Computed values

Within DFT (PBEsol), the TaZrCN(1 1 0) surface [#123] (9.0 Å film) is found to have a work function of 2.96 eV.

the CrB-type zirconium monosilicide(1 1 0) surface (10.5 Å film) was studied in DFT (LDA), where its work function equals 3.09 eV.

Within DFT (PBE), a (100) film of AlCu (about 9 Å thick) is found to have a work function of 3.83 eV.

Within DFT (PBE), the LiNiSSe(11-20) surface [#156] (6.9 Å film) is found to have a work function of 4.95 eV.

Within DFT (PBE), a thin (111)-oriented layer of gold (about 12 Å thick, with Pt for the outermost Au) is found to have a work function of 5.74 eV.

the TiNbSi4(0 1 0) surface [#38] (7.0 Å film) was studied in RPBE, where its work function equals 4.44 eV.

A substitutional Ta impurity at the W site (Ta_W) in a sheet of WMoS3Te (25% Ta) was studied in DFT (r2SCAN) (remark: doubtful), where its work function equals 5.92 eV.

the palladium tetrafluoride(1 0 0) surface [#109] (9.9 Å film) was studied in DFT (PBE), where its work function equals 8.64 eV.

Within DFT (r2SCAN), the NbWO4(1 0 0) surface [#65] (10.5 Å film) is found to have a work function of 4.63 eV.

Within DFT (r2SCAN), the (001) surface of ThRu2B2 [Fddd] (10.0 Å film) is found to have a work function of 3.18 eV.

Within DFT (r2SCAN), the Ge4Si3C(11-20) surface [#160] (5.6 Å film) is found to have a work function of 4.89 eV.

the MnP-type tungsten phosphide(0 0 1) surface [#62] (6.3 Å film) was studied in DFT (PBE), where its work function equals 4.87 eV.

Within DFT (r2SCAN), a substitutional Cl impurity at the S site (Cl_S) (site 1 of 5) in a sheet of TiSn4S10 (5% Cl) is found to have a work function of 5.66 eV.

A thin (111)-oriented layer of ordered Mg0.75Cd0.25 (about 13 Å thick, with Al for the outermost Cd) was studied in RPBE, where its work function equals 3.34 eV.

Within DFT (r2SCAN), the antimony arsenide(11-20) surface [#160] (18.3 Å film) is found to have a work function of 4.68 eV.

Within DFT (PBE), the Hf2VC3(1 0 0) surface [#12] (20.3 Å film) is found to have a work function of 3.95 eV.

Within DFT (PBEsol), the copper(0 0 1) surface (10.7 Å film) is found to have a work function of 4.62 eV. In the lab, it shows a work function of 4.59 eV (fcc, single crystal, (001) face).

the Sn4Ge3(0 0 1) surface [#12] (12.3 Å film) was studied in DFT (r2SCAN), where its work function equals 4.29 eV.

A neutral Te-on-Ga antisite defect (Te_Ga) (next to 1 Ga and 3 Te) in a sheet of ordered GaTe0.5Se0.5 (36-atom cell) was studied in DFT (PBE) (remark: doubtful), where its work function equals 4.59 eV.

Within DFT (LDA), a two-dimensional structure of TaSnS4 [#10] (1 layer) is found to have a work function of 5.69 eV.

the antifluorite diberyllium boride(1 1 1) surface [#225] (10.6 Å film) was studied in r2SCAN+D3(BJ), where its work function equals 4.52 eV.

Within DFT (LDA), a thin (10-10)-oriented layer of TaMo3N4 (about 7 Å thick, with P for the outermost N) is found to have a work function of 5.20 eV.

Within DFT (PBE), the ordered RuP0.5Sb0.5(0 1 0) surface [#31] (6.5 Å film) is found to have a work function of 4.32 eV.

the CoAgCu3(0 1 0) surface [#44] (3.6 Å film) was studied in revPBE, where its work function equals 4.28 eV.